Within HSE06 hybrid DFT, β-CuCNS (R3m) (-1.6% uniaxial strain along [11-20]) is found to have a ⟨ε<sub>⊥</sub>⟩ of 0.324 %.